Simulation summary

| Compound | Space group | System | Theory | Remark | ΔE_sub [eV] |
|---|---|---|---|---|---|
| gallium aluminum phosphide Ga₃AlP₄ | P-4m2 | silicon on the phosphorus site (Si_P) (next to 4 Ga), 1 in every 16 substituted | PET-OMat-S (machine-learned potential) | - | 1.6 |
| magnesium zinc oxide MgZnO₂ | P-6m2 | chlorine on the oxygen site (Cl_O) (next to 3 Mg and 2 Zn), 1 in every 16 substituted | PBEsol | - | 4.3 |
| orthorhombic magnesium silicon nitride | - | zinc on the magnesium site (Zn_Mg), 1 in every 8 substituted | PBE | - | 1.6 |
| Ga₆N₅P | Cm | carbon on the nitrogen site (C_N) (site 3 of 5), 1 in every 10 substituted | SevenNet-l3i5 (machine-learned potential) | - | 1.8 |
| yttrium scandium indium nitride YScInN₃ | I4mm | carbon on the nitrogen site (C_N) (next to 4 In, 1 Sc and 1 Y), 1 in every 15 substituted | rev-vdW-DF2 | doubtful: it includes the strain energy of another functional's geometry | 3.4 |
| B2 CoTi | Pm-3m | Zn substituting for Ti, 1 in 16 | PBE | doubtful | -0.4 |
| hafnium tungsten nitride HfWN | P31m | oxygen on the nitrogen site (O_N) (site 2 of 2), 1 in every 9 substituted | LDA | - | -0.3 |
| C₆Si₅Sn | P3m1 | aluminum on the silicon site (Al_Si) (site 1 of 5), 1 in every 15 substituted | MACE-MPA-0+D3(BJ) (machine-learned potential) | - | 0.6 |
| magnesium cadmium telluride MgCdTe₂ | R3m | zinc on the magnesium site (Zn_Mg), -2% biaxial strain in the (0001) plane (cubic {111}), 1 in 7 substituted | PBE | doubtful: it includes the strain energy of another functional's geometry | 0.4 |
| TlNaF2 | R-3m | Mn substituting for Na, 1 in 7 | PBEsol | doubtful | 2.1 |
| vanadium cobalt silicide VCoSi | I-4m2 | niobium on the vanadium site (Nb_V), (001) biaxial strain ε_∥ = -1% (ordered-cell indexing), 1 of 8 sublattice sites | PET-OMAD-S (machine-learned potential) | - | 0.0 |
| MgC2 | I4/mmm | P substituting for C, 1 in 16 | LDA | doubtful: it includes the strain energy of another functional's geometry | 0.7 |
| BiSb₃Te₆ | P1 | chlorine on the tellurium site (Cl_Te) (site 3 of 6), 1 in every 18 substituted | r²SCAN+rVV10 | doubtful: it includes the strain energy of another functional's geometry | -0.5 |
| BGeLiO₄ | I-4 | mercury on the lithium site (Hg_Li), doped at 1 in 8, biaxially strained by -1.2% in the (001) plane | PET-OMAD-S (machine-learned potential) | - | 5.3 |
| tin magnesium titanium telluride SnMgTiTe₄ | - | aluminum on the tin site (Al_Sn) in a sheet, 1 in every 4 substituted | PBE | - | 0.2 |
| PtSeTe | P-3m1 | niobium on the platinum site (Nb_Pt) (next to 6 Te), 1 in every 8 substituted | LDA | doubtful: it includes the strain energy of another functional's geometry | 1.3 |
| Hg₂STe | R3m | bismuth on the tellurium site (Bi_Te), 1 in every 7 substituted | r2SCAN | - | 1.3 |
| Al6Sb5As | Pm | Te substituting for Sb (site 2 of 5), 1 in 10 | PW91 | doubtful: it includes the strain energy of another functional's geometry | 0.4 |
| tin silicide SnSi₃ | P3m1 | gallium on the tin site (Ga_Sn), 1 in every 9 substituted | PBE | doubtful: it includes the strain energy of another functional's geometry | -0.3 |
| Zn5STe4 | R3m | Sb substituting for Zn (site 2 of 5), 1 in 20 | PBEsol | - | 1.9 |
| alpha-silicon nitride | P31c | carbon on the nitrogen site (C_N) (site 4 of 4), 1 in every 16 substituted | PBEsol | doubtful: it includes the strain energy of another functional's geometry | 4.1 |
| tungsten titanium carbide WTi₃C₄ | R-3m | hafnium on the titanium site (Hf_Ti) (site 2 of 2), 1 in every 12 substituted | LDA | doubtful: it includes the strain energy of another functional's geometry | 0.2 |
| η2-AlCu | - | tin on the aluminum site (Sn_Al) (next to 6 Al and 6 Cu), 1 in every 15 substituted | PBEsol | - | 1.2 |
| Ag3Sb | Pmm2 | Cd substituting for Ag (site 3 of 3), 1 in 24 | PBEsol | - | 0.0 |